Simulation summary

(111)-oriented fcc gold surface, 9.6 Å slab
functional: DFT-PBE
surface energy γ: 0.7 J m⁻²
observed: Au (Fm-3m): mean surface energy 1.35 J/m² (solid-vapor)

(0001)-oriented RbSn3 surface (P63/mmc), 8.1 Å slab
functional: DFT-PBEsol
vacuum work function: 2.3 eV

aluminium niobate (AlNbO4) (Cmmm), Mo_Nb defect, 1-in-4 doping, with +2% equibiaxial strain parallel to (001), a {001} plane of the underlying tetragonal lattice
functional: DFT-PBE
net spin magnetization integrated over the cell: 1 μ_B

barium pernitride (BaN2) (C2/c), Se_N defect, 1-in-16 replacement
functional: DFT-PBEsol
energy of substitution: 0.8 eV